r2SCAN-D4//PBE0-D3(BJ) predicts that the gas-phase reaction [BaMe2]2 → 2 BaMe2 (remark: not checked against measurements) has a dissociation enthalpy at 298 K of 201.2 kJ/mol. HSE06 on r2SCAN+rVV10 geometries predicts that paired La_Hf and V_O at the 180° DW on (100) in o-Hf0.5Zr0.5O2 (Pca2_1) (tetragonal pattern: kept, polar layers: in register, cation order: alternating planes along c, defect charge: +1, positions in nonpolar parent cell: (0, 0, 0) and (0.25, -0.25, -0.25), O site coordination: 3, wall area per defect: 51 Å², wall motion path: O stays in its cation tetrahedron) (remark: not checked against measurements; depends on the cell's width) has a total barrier to moving the same area of domain wall with no defect present of 0.297 eV. ωB97M-V//r2SCAN+rVV10 predicts that HF adsorbed on amorphous InGaZnO4 with 6.9 OH per nm² (coverage 0.86 per nm², reacted: split into F (on Ga) and H (on O), 1 F-H bond opened) (remark: not checked against measurements; one small patch, and a learned potential made the glass; the surface is metastable, as it has a lower form; other products may be lower) has an adsorption energy of the reacted state relative to the gas-phase molecule (negative if exothermic) of -1.66 eV. r2SCAN gives the (H_i + N_O) complex in anatase titanium(IV) oxide (I41/amd, #141) (charge 0, Cs symmetry, local vibrational mode: the 2nd highest of 2, a bend or wag of H across its bond to N) (remark: may lie within the host's longitudinal optical band) a ν_harm of 921 cm⁻¹ and a harmonic frequency ω with nitrogen-15 substituted for the defect's nitrogen-14 atom of 918 cm⁻¹. r2SCAN+rVV10 predicts that the reaction Si-O + NH3 → Si-NH2 + H-O of one molecule with one Si-O bond in Al2SiO5 glass (one representative 1.61 Å Si–O bond in a 150° Si–O–Al linkage, with 4 O ligands on the attacked Si and 1 Si and 1 Al on the leaving O) (remark: a learned potential made the glass; other bonds change too; the highest of 2 saddles; the attacked bond doesn't fully break; a higher saddle may lie on the way) has a ΔE_ZPE at the TS (vs. free gas + empty glass) of 0.14 eV. r2SCAN+rVV10 gives a Cl atom (in Cl2Si; bonded to Si, and to Ir of the surface) of reacted Si2Cl6 (split into Cl2Si (on Ir and O), Cl3OSi (with O from the slab, on Ir) and Cl (on Ir)) on Ir(111)-(2×2) with 0.25 ML of O in fcc sites (surface coverage 0.98 nm⁻²) (remark: other products may be lower) a length of the Cl–Si bond of 2.20 Å, an adsorbate–surface Cl–Ir bond length of 2.45 Å and a z − z(top heavy atom of the adsorbate-free surface) of 1.2 Å. PBE0-D3(BJ) gives gaseous BMe3(OMe2) a μ of 3.61 D, a HOMO energy, E_HOMO of -7.55 eV, a theoretical E_LUMO − E_HOMO of 7.22 eV, a zero point energy of 518.0 kJ/mol, a standard absolute molar entropy, 298 K of 412 J/(mol K) and a harmonic frequency of the strongest IR band of 914 cm⁻¹. r2SCAN with HSE06 band edges gives the P_i defect in tetragonal germanium(IV) oxide (atoms exchanged with reservoirs of the pure elements) (remark: a lower state may be missing; an unsure finite-size correction; not checked against measurements) a formation energy ΔE_f with the Fermi level at the center of the bandgap of 1.93 eV and a ground-state defect charge for E_F − E_V = E_g/2 of 5 e. PBE0-D3(BJ)//ωB97X-D3(BJ) predicts that the gas-phase dissociative electron attachment e⁻ + CuMe → Cu⁻ + CH3 (remark: not checked against measurements) has a thermochemical onset at 0 K of 1.21 eV. PBE0-D3(BJ) gives the gas-phase reaction BH3 + NH3 → BH2(NH2) + H2 (remark: not checked against measurements; the barrier from the reactants' complex may be much higher) a one-step barrier height in enthalpy at 298 K with respect to the free reactants of 6.1 kJ/mol and an entropy of the transition state relative to the separated reactants at 298 K and 1 bar, single step of -135 J/(mol K). r2SCAN predicts that wz-ZnO with a cation-site Mg concentration of 41.7% (relaxed lattice parameters and positions (zero stress), one Zn28Mg20O48 SQS, no configurational averaging) (remark: not checked against measurements) has a cell length a of 3.250 Å and a cell length c of 5.162 Å. r2SCAN+rVV10 gives the etch step *Al + *OH + HBr(g) → *Al-Br + H2O(g) (HBr turning OH into H2O) on AlN(0001), with OH on three in four of the top Al atoms and H2O on the rest (1.00 nm² cell) (remark: not checked against measurements; other bonds change too; the polar slab has an unscreened field; the surface is metastable, as it has a lower form) a reaction energy from separated reactants to separated products of -0.26 eV, an adsorbed product complex energy with respect to the isolated reactants of -0.57 eV and an E_des of the gaseous product of 0.31 eV. r2SCAN-D4//PBE0-D3(BJ) gives the gas-phase reaction In(tBu)3 → InH(tBu)2 + Me2C=CH2 (remark: not checked against measurements) a ΔrH(298 K) of 70.1 kJ/mol. PBE0-D3(BJ)//ωB97X-D3(BJ) gives the gas-phase dissociative ionization e⁻ + GaH2Me → GaH2⁺ + CH3 + 2 e⁻ (remark: not checked against measurements) a thermochemical onset at 0 K of 10.17 eV. PBEsol gives BaPtAs2 (Cmcm, #63) (r²SCAN meta-GGA geometry, axes labelled b, a, c from longest to shortest) a ⟨v_F⟩ of 6.66 ×10⁵ m/s. PBE0-D3(BJ) gives gaseous TiCp2(OEt)2 a μ of 0.59 D, a HOMO energy, E_HOMO of -6.11 eV, a theoretical E_LUMO − E_HOMO of 4.95 eV, a zero point energy of 815.7 kJ/mol, a standard absolute molar entropy, 298 K of 560 J/(mol K) and a harmonic frequency of the strongest IR band of 1157 cm⁻¹.